Calculated properties

With r²SCAN, we obtain for monoclinic TiRhSn (Cm, #8) (300 K) a frequency at 50% cumulative lattice thermal conductivity for 100 nm grains of 74 cm-1 and a frequency at 90% cumulative lattice thermal conductivity for 100 nm grains of 165 cm-1. With r²SCAN, we obtain for tetragonal CaCoN (P4₂/mmc, #131) (300 K) a κL along a in a single 100 nm grain of 21 W/m-K, a lattice thermal conductivity κL of an individual 100 nm crystallite along the b axis of 21 W/m-K and an intragrain lattice thermal conductivity along c for a grain size of 100 nm of 4.5 W/m-K. With r²SCAN, we obtain for CrB-type YGe a mean on-site force constant Φii of Y of 121 N/m and a mean on-site force constant Φii of Ge of 102 N/m. Calculations on hexagonal octalithium silicate (P6₃cm, #185) with r²SCAN yield an rms vibrational amplitude of lithium in the c direction at 298 K of 0.099 Å, a 298 K rms displacement ⟨u_⊥c²⟩^(1/2) of lithium atoms of 0.101 Å, an rms vibrational amplitude of silicon in the c direction at 298 K of 0.061 Å, a 298 K rms displacement ⟨u_⊥c²⟩^(1/2) of silicon atoms of 0.064 Å, an rms vibrational amplitude of oxygen in the c direction at 298 K of 0.078 Å and a 298 K rms displacement ⟨u_⊥c²⟩^(1/2) of oxygen atoms of 0.079 Å. With r2SCAN+U, we obtain for trirutile-type nickel antimonate an rms vibrational amplitude of nickel in the c direction at 298 K of 0.054 Å, a 298 K rms displacement ⟨u_⊥c²⟩^(1/2) of nickel atoms of 0.064 Å, an rms vibrational amplitude of antimony in the c direction at 298 K of 0.046 Å, a 298 K rms displacement ⟨u_⊥c²⟩^(1/2) of antimony atoms of 0.052 Å, an rms vibrational amplitude of oxygen in the c direction at 298 K of 0.061 Å and a 298 K rms displacement ⟨u_⊥c²⟩^(1/2) of oxygen atoms of 0.077 Å. Calculations on γ-MoC (P-6m2) with r2SCAN + spin-orbit coupling (remark: The undoped crystal's own electrons and holes change the coefficient by 10 μV/K or more up to 10²¹ per cm³ at 300 K, up to 10²¹ at 600 K and up to 10²¹ at 900 K, and the second set's often at heavier doping and lower temperature too. Those values hang on the overlap, and on giving electrons and holes the same relaxation time. r2SCAN can close a real gap. HSE06 gives these bands no gap) yield a Seebeck coefficient α at 300 K without doping of 6 μV/K, a Seebeck coefficient α at 600 K without doping of 11 μV/K and a Seebeck coefficient α at 900 K without doping of 17 μV/K. With HSE06 + spin-orbit coupling, we obtain for In2SnTe4 (I-4) an intrinsic conductivity per unit relaxation time (σ/τ) at T = 600 K of 0.012 ×10¹⁸ per Ω m s and an intrinsic conductivity per unit relaxation time (σ/τ) at T = 900 K of 0.17 ×10¹⁸ per Ω m s. With r²SCAN, we obtain for chalcopyrite cadmium silicon arsenide (I4̄2d, #122) a constant-volume specific heat (Cv, 298 K) of 0.313 J g⁻¹ K⁻¹. With r2SCAN + spin-orbit coupling, we obtain for electrons in Li3Ag2Ge3 (Pn-3m) (remark: The undoped crystal's own electrons and holes change the coefficient by 10 μV/K or more up to 10²¹ per cm³ at 300 K, up to 10²¹ at 600 K and up to 10²¹ at 900 K, and the second set's often at heavier doping and lower temperature too. Those values hang on the overlap, and on giving electrons and holes the same relaxation time. r2SCAN can close a real gap. HSE06 gives these bands no gap) a thermoelectric power (TEP) at 600 K with doping of 1e+18 per cubic centimetre of -19 μV/K, a thermoelectric power (TEP) at 600 K with doping of 1e+19 per cubic centimetre of -19 μV/K, a thermoelectric power (TEP) at 600 K with doping of 1e+20 per cubic centimetre of -21 μV/K and a thermoelectric power (TEP) at 600 K with doping of 1e+21 per cubic centimetre of -28 μV/K. With HSE06 + spin-orbit coupling, we obtain for conduction electrons in rhombohedral Ag₃TiF₇ (R3m, #160) a thermoelectric power (TEP) at 600 K with doping of 1e+18 per cubic centimetre of -538 μV/K, a thermoelectric power (TEP) at 600 K with doping of 1e+19 per cubic centimetre of -341 μV/K, a thermoelectric power (TEP) at 600 K with doping of 1e+20 per cubic centimetre of -159 μV/K and a thermoelectric power (TEP) at 600 K with doping of 1e+21 per cubic centimetre of -41 μV/K. Calculations on orthorhombic ordered In₀.₅Al₀.₅N (Pmc2₁, #26) with r²SCAN yield a Raman shift Δν̃ of the most intense peak of 634 cm-1, a percent area of the most intense Raman band of 35, an absolute Raman efficiency of the dominant peak of 250 ×10⁻⁹ per cm per sr, a total Raman scattering efficiency of 700 ×10⁻⁹ per cm per sr and a Tr(ε∞)/3 of 5.50. With r2SCAN+U, we obtain for orthorhombic Mg₁₄ZnMnO₁₆ (Pmmm, #47) a constant-volume specific heat (Cv, 298 K) of 0.838 J g⁻¹ K⁻¹. With r2SCAN+rVV10, we obtain for tetragonal Ag₂ScAlTe₄ (I4̄, #82) (remark: without LO-TO splitting) a highest phonon wavenumber at q = 0 (without LO–TO splitting) of 303 cm-1. With r2SCAN+rVV10, we obtain for MgMnTe2 (P-4m2) (at 300 K) a cubic-to-harmonic force ratio in percent at classical thermal displacements of 23, a percentage share of four-phonon interactions in the scattering of heat-conducting phonons of 31 and a percent of lattice heat conduction due to interband phonon tunneling of 0.00. With r²SCAN, we obtain for rhombohedral Al₆Ge₅ (R3̄c, #167) an average linear CTE at 100 K of 3.8 ppm/K, an average linear CTE at 200 K of 7.4 ppm/K, an average linear CTE at 300 K of 8.6 ppm/K, an average linear CTE at 400 K of 9.1 ppm/K, an average linear CTE at 500 K of 9.3 ppm/K and an average linear CTE at 700 K of 9.5 ppm/K. With r²SCAN, we obtain for orthorhombic barium carbonate (Pmmn, #59) a mean on-site force constant Φii of Ba of 89 N/m, a mean on-site force constant Φii of C of 876 N/m and a mean on-site force constant Φii of O of 368 N/m. Calculations on monoclinic Ca₂NiPtO₆ (P2₁/c, #14) (600 K) with r2SCAN+U (remark: metallic, and in good metals electrons carry most of the heat; the lattice part leaves out scattering by electrons, so may be too high) yield a phonon thermal conductivity (κph) of 2.1 W/m-K, an isotopically pure lattice thermal conductivity of 2.1 W/m-K, a phonon thermal conductivity κph in grains of size 100 nm of 1.9 W/m-K, a lattice contribution to the thermal diffusivity of 0.62 mm²/s, a volumetric heat capacity at constant volume of 3.44 MJ/(m³ K) and a heat-capacity-weighted relative anharmonic linewidth (% of phonon frequency) of 5.9. Calculations on alpha-dibismuth trimolybdenum dodecaoxide (300 K) with r²SCAN yield a frequency at 50% cumulative lattice thermal conductivity for 100 nm grains of 37 cm-1 and a frequency at 90% cumulative lattice thermal conductivity for 100 nm grains of 568 cm-1. Calculations on p-type transport in cubic dysprosium antimonide (Fm3̄m, #225) with HSE06 yield a thermoelectric power (TEP) at 900 K with doping of 1e+18 per cubic centimetre of -12 μV/K, a thermoelectric power (TEP) at 900 K with doping of 1e+19 per cubic centimetre of -12 μV/K, a thermoelectric power (TEP) at 900 K with doping of 1e+20 per cubic centimetre of -10 μV/K and a thermoelectric power (TEP) at 900 K with doping of 1e+21 per cubic centimetre of 12 μV/K. With r²SCAN, we obtain for permingeatite (Cu₃SbSe₄) a room-temperature resistivity of 75.0 μΩ cm. With HSE06, we obtain for rhombohedral Ba₄Ta₂WO₁₂ (R3m, #160) an electronic dielectric constant of 4.21, a RI of 2.05, a n_max − n_min of 0.104, a R (below Eg) of 0.119 and an electronic contribution to the polarizability of 33.5 Å³ per formula unit. Calculations on orthorhombic Sr₂Bi₂O₅ (Pnma, #62) with r²SCAN yield a Raman shift Δν̃ of the most intense peak of 132 cm-1, a percent area of the most intense Raman band of 23, an absolute Raman efficiency of the dominant peak of 460 ×10⁻⁹ per cm per sr, a total Raman scattering efficiency of 2000 ×10⁻⁹ per cm per sr and a Tr(ε∞)/3 of 4.13. Calculations on monoclinic Cu(NH₃)₂Br (C2/c, #15) with r2SCAN+rVV10 yield a constant-volume specific heat (Cv, 298 K) of 0.678 J g⁻¹ K⁻¹. With PBEsol + spin-orbit coupling, we obtain for SrIrGe3 (I4mm) a TCR at 300 K of 0.36 % per K, an electrical resistivity at 77 K of 5.0 μΩ cm, a resistivity of a 8 nm nanowire along the most favorable of the three axes at 300 K of 34 μΩ cm, a 300 K current-weighted mean free path of conduction electrons of 7.8 nm, a τ_Drude (300 K) of 11 fs and a κe (Wiedemann–Franz, 300 K) of 26 W/m-K. Calculations on holes in CdZnS2 (Pmc21) with HSE06 + spin-orbit coupling yield a thermoelectric power (TEP) at 900 K with doping of 1e+18 per cubic centimetre of 713 μV/K, a thermoelectric power (TEP) at 900 K with doping of 1e+19 per cubic centimetre of 515 μV/K, a thermoelectric power (TEP) at 900 K with doping of 1e+20 per cubic centimetre of 323 μV/K and a thermoelectric power (TEP) at 900 K with doping of 1e+21 per cubic centimetre of 154 μV/K. Calculations on monoclinic Al₄(P₂S₆)₃ (C2, #5) (600 K) with r2SCAN+rVV10 yield a median heat-carrier speed in the most thermally conductive direction of 3.6 km s⁻¹ and a median heat-carrier lifetime in the most thermally conductive direction of 8.7 ps. Calculations on conduction electrons in tetragonal La₂Pd₂O₅ (P4₂/m, #84) with HSE06 + spin-orbit coupling yield a thermoelectric power (TEP) at 600 K with doping of 1e+18 per cubic centimetre of -678 μV/K, a thermoelectric power (TEP) at 600 K with doping of 1e+19 per cubic centimetre of -481 μV/K, a thermoelectric power (TEP) at 600 K with doping of 1e+20 per cubic centimetre of -289 μV/K and a thermoelectric power (TEP) at 600 K with doping of 1e+21 per cubic centimetre of -128 μV/K. With r2SCAN+U and HSE06, we obtain for trigonal MnAs₂O₆ (P3̄1m, #162) an electronic dielectric constant of 3.63, a lattice contribution to the static dielectric constant of 7.49, a RI of 1.90, a n_max − n_min of 0.150, a R (below Eg) of 0.097 and an electronic contribution to the polarizability of 10.5 Å³ per formula unit. With r²SCAN, we obtain for tetragonal CuZn₂AlSe₄ (I4̄2m, #121) (300 K) a lattice contribution to the thermal conductivity parallel to a of 8.2 W/m-K, a b-axis lattice thermal conductivity of 8.2 W/m-K and a κL,c of 8.6 W/m-K. With r2SCAN + spin-orbit coupling, we obtain for p-type transport in tetragonal MgZnSnSe₄ (I4̄, #82) a highest power factor normalised by the relaxation time at 300 K of 9.5 ×10¹⁰ W/(m K² s), a highest power factor normalised by the relaxation time at 600 K of 30 ×10¹⁰ W/(m K² s) and a highest power factor normalised by the relaxation time at 900 K of 50 ×10¹⁰ W/(m K² s). Calculations on orthorhombic manganese chromate (Cmcm, #63) with r2SCAN+U and HSE06 yield a max. polar LO freq. of 980 cm-1. With r²SCAN, we obtain for CrB-type niobium monoboride (Cmcm, #63) a Tc with μ* = 0.10 of 0.00 K and a Tc with μ* = 0.16 of 0.00 K.